Task: estimate the PET-OMAD-S (machine-learned potential) result for monoclinic Nb3TaP4 [C2].
Answer: formation energy -1.08 eV/atom

Q: What does vdW-DF-cx give for a neutral titanium vacancy in cubic TiCsF3 [Pm-3m] (supercell size: 40 atoms) (remark: doubtful)?
A: The density of states within about 0.4 eV of the Fermi level is 0.512 states/eV per atom and the spin polarisation near the Fermi level is 99.95 %.

As measured, TiO2 (phase not stated) has an ionisation energy of 7.3 eV.
Q: What does RPBE+U give for a (010)-oriented surface of orthorhombic titanium dioxide (TiO2) [Pnma] (slab thickness = 3.7 Å)?
A: The ionization potential is 7.66 eV.

Task: estimate the RPBE result for tetragonal AlScN2 [P4/mmm].
Answer: volume 10.4 Å³/atom